{"compound": "clean MgO(100) surface", "system": "surface Mg atom (bonded to 5 O, and to Cl of the adsorbate; level with the adsorbate-free surface's top heavy atom) beside the adsorbed product of the step Si2Cl6 → SiCl3* + SiCl3* (SiCl3 = trichlorosilyl), adsorbed at a surface density of 0.71 × 10¹⁴ per cm²", "method": "r²SCAN ΔSCF on r²SCAN+rVV10 geometries", "remark": "its lab check passed, but had no case like this; its calibration, in a metal, may not carry over; the product may have lower forms", "binding energy E_b of the magnesium 2p3/2 level with respect to the vacuum level of the surface without adsorbates (calibrated to one measured line) [eV]": 54.06}
{"compound": "alpha-cristobalite SiO2 (101) surface carrying 4.9 × 10¹⁴ single silanols/cm²", "system": "band of the rock of CH3 bonded to Si (mixed with the antisymmetric Si-C stretch of CH3 bonded to Si; the 2nd highest in wavenumber of 3 such; 2 modes per cell) at the reacting site before the step O-SiMe3* + GaMe3 → O-GaMe2* + SiMe4 (earlier: SiMe3(NMe2) binds at O-H and loses NMe2 as HNMe2), 1.6 nm² per periodic cell", "method": "DFT-PBEsol", "remark": "such values missed their lab check in r2SCAN+rVV10", "intensity-weighted harmonic frequency ΣI_iω_i/ΣI_i [cm^-1]": 740}